Simulation summary

## InAlPSb in P-4m2, #115
DFT (LDA) results
lowest optical phonon at the zone centre (negative if imaginary): 46.05 cm⁻¹